Simulation summary

Within r²SCAN+rVV10, Cs2LaAuCl6 (Fm-3m, No. 225) is found to have an average volume per atom of 32.4 Å^3/atom.

Within r²SCAN+rVV10, Cs3AuPbGe3 (Pmn21) is found to have an average volume per atom of 37.3 Å^3/atom.